First-principles data

crystal; case; functional; remark; trap energy ET − EV for the 0/-1 transition, with respect to the Si0.5Ge0.5 valence band [eV]; trap energy ET − EV for the -1/-2 transition, with respect to the Si0.5Ge0.5 valence band [eV]
near-interface Ge vacancy in a pseudomorphic Si0.5Ge0.5/Si(001) heterostructure; 2.1 Å into the Si0.5Ge0.5 from interface 1, at a site bonded to 2 Ge + 2 Si; DFT (r2SCAN); "one site in one model; the same calculation in HSE06 missed its lab check"; 0.09; 0.23